gaseous PHCl, name: chlorohydridophosphorus | ωB97M-V//ωB97X-D3(BJ) | change in the cation's energy on relaxing from the neutral's geometry -0.14 eV | change in the anion's energy on relaxing from the neutral's geometry -0.15 eV
gaseous AcOtBu, name: tert-butyl acetate | r2SCAN-D4//ωB97X-D3(BJ) (remark: not checked against measurements; the ion is at best metastable) | adiabatic electron affinity (the anion is in loosely held pieces) 0.05 eV | anion vertical detachment energy (the anion is in loosely held pieces) 2.66 eV
freestanding ZrO2 membrane with (001) faces and 8 cation layers, derived from the centrosymmetric Pbcn polymorph, indexed on a 5.0 × 5.6 × 5.2 Å cell, bare | r2SCAN+rVV10 (remark: not checked against measurements; the Pbcn crystal isn't quite a minimum; the film left that phase as it relaxed, and what it became depends on the search; the k-mesh can miss a band edge) | ionisation energy (mean of both faces) 7.68 eV | electron affinity (mean of both faces) 3.69 eV | calculated band gap (counting any surface states) 4.0 eV
gas-phase oxidative addition RhCp + CH4 → RhH(CH3)Cp | r2SCAN-D4//ωB97X-D3(BJ) (remark: the same calculation in ωB97M-V missed its lab check on transition metals' reaction enthalpies) | reaction enthalpy at 298 K -89.6 kJ/mol
amorphous SiO2 with a surface Si-CH3 density of 4.1 nm⁻², surface Si atom (bonded to 2 O and 2 C; 1.8 Å below the surface's top heavy atom) | r2SCAN+rVV10 (remark: one small patch, and a learned potential made the glass) | shortest bond length Si-O 1.64 Å | longest bond length Si-O 1.65 Å | bond length Si-C 1.85 Å
indium zinc oxide (amorphous, 1 In per 5 Zn), O atom (bonded to 4 Zn at 1.91 to 2.13 Å), defect-free, quenched sample 2 | r²SCAN (remark: such values missed their lab check; a learned potential made the glass) | quadrupole coupling C_Q of ¹⁷O 2.86 MHz | field-gradient asymmetry η 0.89
B on S's site in free-standing monolayer 2H-WS2 | dielectric-dependent range-separated hybrid r2SCAN | most stable charge with Fermi level in mid gap -1 e | highest stable charge 1 e | lowest stable charge -1 e
gas-phase reaction BF2Cl → BF2 + Cl | ωB97M(2)//PBE0-D3(BJ) (remark: not checked against measurements) | bond dissociation enthalpy at 298 K 510.0 kJ/mol
the reaction cyclo[CCH2CH2CH(O)CHCH2CH2CH]* + O* → cyclo[CCH(O)CH2CH2CCHCH2CH2]* + OH* on Rh(211) | RPBE//rev-vdW-DF2 | activation barrier from the separately adsorbed reactants 1.93 eV
reaction BN(C(CH3)(NCH(CH3)2))(CH(CH3)2)* → iPr-amd* + B* on Co(0001), iPr-amd: N,N'-diisopropylacetamidinate | harmonic transition-state theory on optB88-vdW//rev-vdW-DF2 (remark: the same calculation in rev-vdW-DF2 missed its lab check on barriers) | log10 of the forward rate constant in s⁻¹ (200 °C) -5.2 | log10 of the forward rate constant in s⁻¹ (300 °C) -2.1 | log10 of the forward rate constant in s⁻¹ (400 °C) 0.2 | log10 of the backward rate constant in s⁻¹ (300 °C, per site at unit coverages) 9.0
B-tantalum(V) oxide, interstitial Ru atom (Ru_{i}) | HSE (remark: a lower state may be missing; less sure for a partly filled d or f shell; the host's gap is unsure; this method missed its lab check) | transition level above valence band (+5/+4) 1.41 eV | transition level below conduction band (+5/+4) 3.35 eV | transition level above valence band (+4/+3) 1.99 eV | transition level below conduction band (+4/+3) 2.77 eV | transition level above valence band (+3/+2) 2.27 eV | transition level below conduction band (+3/+2) 2.49 eV
Si0.5Ge0.5(100)-(2×1) with one H per dimer atom, after F substitution of 4.9 H per nm², reaction H(surface) + HF(g) → F(surface) + H2(g), 1.23 nm² cell | RPBE//r2SCAN+rVV10 (remark: r2SCAN+rVV10 missed its lab check on metals; a rebuilt layer, which a real surface needn't reach; one random arrangement of the alloy) | mean reaction energy (from zero up to this coverage) -0.77 eV | mean reaction energy (from 3.3 per nm² up to this coverage) -0.60 eV
aqueous cleavage of the Si-O bond of SiF-O at a corner of the cage Si4O6, whose other corners bear H (a cluster model of SiO2) by H3PO4, 3 further explicit waters, etchant at 1 mol/L, associative path | PBE0-D3(BJ)/SMD//B3LYP-D4 (remark: this method missed its lab check) | Gibbs energy of the fourth transition state relative to the separated reactants (Si-O breaks, 25 °C) 26.4 kJ/mol | Gibbs energy of the product complex relative to the separated reactants (25 °C) -68.6 kJ/mol
a single Rh adatom on bare C54-TiSi2(001), including any reaction with the surface | RPBE (remark: the same calculation in r2SCAN+rVV10 missed its lab check; may include a change of the surface itself; it reacts with the surface, and a lower structure may well be missing; the thin slab distorts; the surface is metastable, as it has a lower form) | binding energy against the free atom (positive if bound) 6.11 eV
O/Ge(100), coverage 12.5 O nm⁻², adsorbed on the clean p(2×2) buckled-dimer reconstruction, 1.28 nm² cell | r2SCAN+rVV10 (remark: a rebuilt layer, which a real surface needn't reach; this method missed its lab check on level shifts) | shift of the vacuum level from the unmodified surface (against the potential deep in the slab) 0.16 eV
gas-phase abstraction Ru(CH3)Cp(CO)2 + H → Ru(CH2)Cp(CO)2 + H2 | ωB97X-D3(BJ) | activation entropy at 298 K and 1 bar (from separated reactants, doublet path) -91.9 J/(mol K) | zero-point contribution to the activation enthalpy (from separated reactants, doublet path) -5.5 kJ/mol